First-principles data

Within a mean-field microkinetic model on optB88-vdW//rev-vdW-DF2 (worse than guessing on published processes), thermal ALD of Rh on Rh(111) using Rh(C₂H₄)₂(acac) and Al(CH₃)₃ (doses: 10 Pa for 2 s then 100 Pa for 10 s, with 5 s purges, acac: acetylacetonate) (remark: this model missed its lab check; the model has no sink for the precursor's carbon, so any that stays limits growth; saturation is unsure, as dense layers rebuild the surface; no growth of Rh, with solid C favoured; that may be false, as this functional puts deposition too far uphill) is found to have a net Rh GPC at 200 °C of 0.00 atoms/nm².
thermal ALD of RhSi on Si-terminated MnP-type RhSi(011) (axes b < a < c) from RhF6, then Si3H8 (doses: 10 Pa for 2 s then 100 Pa for 10 s, with 5 s purges) was studied in a mean-field microkinetic model on r²SCAN+rVV10//rev-vdW-DF2 (worse than guessing on published processes) (remark: this model missed its lab check; some by-products' volatility is assumed; saturation is unsure, as dense layers rebuild the surface; self-limited growth; the amount may depend on the film's assumed reach), where its net Rh GPC at 100 °C equals 8.1 atoms/nm², its net Si GPC at 100 °C equals 11 atoms/nm², its net Rh GPC at 300 °C equals 12 atoms/nm², its net Si GPC at 300 °C equals 16 atoms/nm², its net Rh GPC at 400 °C equals 12 atoms/nm² and its net Si GPC at 400 °C equals 16 atoms/nm².